{"compound": "dimerized Si(100)-(2×1) surface saturated with one H atom per dimer atom", "system": "reaction Si-H* + Ru(tmm)(CO)3 → Si-Ru(CO)3(tmm·H)* (Ru(tmm)(CO)3 = tricarbonyl(trimethylenemethane)ruthenium) at a full inhibitor layer of butylphosphonic acid (bound by BuPO3H2 + H* → PC4H10O3* + H2; 5.1 per nm²), cell footprint 1.18 nm², gas pressure set to 10 Pa", "method": "transition-state theory on r2SCAN+rVV10", "remark": "not checked against measurements; a surface atom is drawn up, over an unknown barrier; from a constrained structure, not a true saddle; its electronic state is in doubt; other bonds change too; with estimated vibrations", "log10 of the prefactor of the reaction from the adsorbed state in s⁻¹ at 250 °C": 14.4, "log10 of the rate constant from the adsorbed state in s⁻¹ at 250 °C": -46.7}
{"compound": "pristine Ru(0001)", "system": "reaction MoO2Cl2 → MoO2Cl* + Cl* at a full inhibitor layer of ethanol (bound by EtOH → C2H5O* + ½ H2; 5.7 per nm²), less one molecule per cell,, cell footprint 1.57 nm², gas pressure set to 10 Pa", "method": "transition-state theory on r2SCAN+rVV10", "remark": "not checked against measurements; from a constrained structure, not a true saddle; the adsorbed precursor is ionized, so this holds only at about one per cell; the inhibitors move aside, over an unknown barrier; the top may be a constrained point on the way into the layer; with estimated vibrations", "log10 of the prefactor of the reaction from the adsorbed state in s⁻¹ at 400 °C": 12.2, "log10 of the rate constant from the adsorbed state in s⁻¹ at 400 °C": 10.2}
{"compound": "bare W(110)", "system": "reaction Mo(NtBu)2(NMe2)2 → Mo(NtBu)2(NMe2)* + NMe2* (Mo(NtBu)2(NMe2)2 = bis(tert-butylimido)bis(dimethylamido)molybdenum) at a full inhibitor layer of butanal (bound by butanal → C4H7O* + ½ H2; 4.0 per nm²), 1.48 nm² cell, gas at 10 Pa", "method": "transition-state theory on r2SCAN+rVV10", "remark": "not checked against measurements; a structure isn't fully relaxed; from a constrained structure, not a true saddle; the inhibitors move aside, over an unknown barrier; with estimated vibrations", "log10 of the prefactor of the reaction from the adsorbed state in s⁻¹ at 250 °C": 9.3, "log10 of the rate constant from the adsorbed state in s⁻¹ at 250 °C": -34.5}
{"compound": "amorphous SiO2 with 4.1×10¹⁴ OH/cm²", "system": "reaction O-[C3H9Si]* + InMe3 → O-InMe2* + [C3H9Si]Me (InMe3 = trimethylindium) at a full inhibitor layer of (dimethylamino)trimethylsilane (bound by SiMe3(NMe2) + H* → SiC3H9* + C2H7N; 2.8 per nm²), less one molecule per cell,, cell footprint 1.45 nm², gas pressure set to 10 Pa", "method": "transition-state theory on r2SCAN+rVV10", "remark": "not checked against measurements; one patch of a glass that a learned potential made; the slab has a lower form; with estimated vibrations", "log10 of the prefactor of the reaction from the adsorbed state in s⁻¹ at 250 °C": 13.2, "log10 of the rate constant from the adsorbed state in s⁻¹ at 250 °C": -7.8}
{"compound": "amorphous HfO2 with 6.7 OH per nm²", "system": "reaction HfCp(NMe2)3 → HfCp(NMe2)3* (between the inhibitors; HfCp(NMe2)3 = (cyclopentadienyl)tris(dimethylamido)hafnium) at a full inhibitor layer of 1,3-dimethylimidazol-2-ylidene (bound by IMe + H* → C5H9N2*; 0.8 per nm²), 1.19 nm² cell, gas at 10 Pa", "method": "transition-state theory on r2SCAN+rVV10", "remark": "not checked against measurements; from a constrained structure, not a true saddle; one patch of a glass that a learned potential made; the top may be a constrained point on the way into the layer; with estimated vibrations", "log10 of the prefactor of the reaction from the adsorbed state in s⁻¹ at 250 °C": 13.1, "log10 of the rate constant from the adsorbed state in s⁻¹ at 250 °C": 9.1}
{"compound": "bare TiN(100)", "system": "reaction [C2H3O2]* + Mo(NMe2)4 → NMe2* + [C2H3O2]Mo(NMe2)3* (Mo(NMe2)4 = tetrakis(dimethylamido)molybdenum) at a full inhibitor layer of acetic acid (bound by AcOH → C2H3O2* + ½ H2; 5.6 per nm²), 1.78 nm² cell, gas at 10 Pa", "method": "transition-state theory on r2SCAN+rVV10", "remark": "not checked against measurements; from a constrained structure, not a true saddle; its electronic state is in doubt; with estimated vibrations", "log10 of the prefactor of the reaction from the adsorbed state in s⁻¹ at 250 °C": 8.0, "log10 of the rate constant from the adsorbed state in s⁻¹ at 250 °C": -24.7}
{"compound": "amorphous Si3N4 with 4.3 NH2 and 4.3 NH per nm²", "system": "reaction Mo(CO)6 → Mo(CO)5* + CO at a full inhibitor layer of pivalic acid (bound by tBuCOOH + NH2* → C5H9O2* + NH3; 3.4 per nm²), less one molecule per cell,, 1.16 nm² cell, gas at 10 Pa", "method": "transition-state theory on r2SCAN+rVV10", "remark": "not checked against measurements; its edge-sharing tetrahedra may be unusually reactive; one patch of a glass that a learned potential made; the slab has a lower form; with estimated vibrations", "log10 of the prefactor of the reaction from the adsorbed state in s⁻¹ at 250 °C": 12.2, "log10 of the rate constant from the adsorbed state in s⁻¹ at 250 °C": -4.4}
{"compound": "bare Cu(111)", "system": "reaction [C2H5O]* + Hf(NEtMe)4 → NEtMe* + [C2H5O]Hf(NEtMe)3 (Hf(NEtMe)4 = tetrakis(ethylmethylamido)hafnium) at a full inhibitor layer of ethanol (bound by EtOH → C2H5O* + ½ H2; 4.7 per nm²), less one molecule per cell,, 1.48 nm² cell, gas at 10 Pa", "method": "transition-state theory on r2SCAN+rVV10", "remark": "not checked against measurements; with estimated vibrations", "log10 of the prefactor of the reaction from the adsorbed state in s⁻¹ at 250 °C": 12.4, "log10 of the rate constant from the adsorbed state in s⁻¹ at 250 °C": 2.2}
{"compound": "amorphous Al2O3 with 7.2×10¹⁴ OH/cm²", "system": "reaction O-H* + MoCl5 → O-MoCl4* + HCl at a full inhibitor layer of butanoic acid (bound by nPrCOOH + OH* → C4H7O2* + H2O; 4.5 per nm²), cell footprint 1.11 nm², gas pressure set to 10 Pa", "method": "transition-state theory on r2SCAN+rVV10", "remark": "not checked against measurements; from a constrained structure, not a true saddle; one patch of a glass that a learned potential made; the slab has a lower form; with estimated vibrations", "log10 of the prefactor of the reaction from the adsorbed state in s⁻¹ at 400 °C": 10.3, "log10 of the rate constant from the adsorbed state in s⁻¹ at 400 °C": -16.7}
{"compound": "pristine Mo(110)", "system": "reaction MoO2Cl2 → MoOCl2* + O* at a full inhibitor layer of hexafluoroacetylacetone (enol) (bound by Hhfac → C5HO2F6* + ½ H2; 2.6 per nm²), cell footprint 1.54 nm², gas pressure set to 10 Pa", "method": "transition-state theory on r2SCAN+rVV10", "remark": "not checked against measurements; from a constrained structure, not a true saddle; other bonds change too; the inhibitors move aside, over an unknown barrier; the rate leaves out the wait in a deeper state, so may be far too fast; the top may be a constrained point on the way into the layer; with estimated vibrations", "log10 of the prefactor of the reaction from the adsorbed state in s⁻¹ at 400 °C": 12.2, "log10 of the rate constant from the adsorbed state in s⁻¹ at 400 °C": 4.6}
{"compound": "amorphous TiO2 with 4.1×10¹⁴ OH/cm²", "system": "reaction Ru(tmm)(CO)3 → Ru(tmm)(CO)2* + CO (Ru(tmm)(CO)3 = tricarbonyl(trimethylenemethane)ruthenium) at a full inhibitor layer of pyridine (bound by pyridine + H* → C5H6N*; 1.4 per nm²), less one molecule per cell,, cell footprint 1.46 nm², gas pressure set to 10 Pa", "method": "transition-state theory on r2SCAN+rVV10", "remark": "not checked against measurements; an unconfirmed saddle; one patch of a glass that a learned potential made; with estimated vibrations", "log10 of the prefactor of the reaction from the adsorbed state in s⁻¹ at 250 °C": 12.7, "log10 of the rate constant from the adsorbed state in s⁻¹ at 250 °C": -3.9}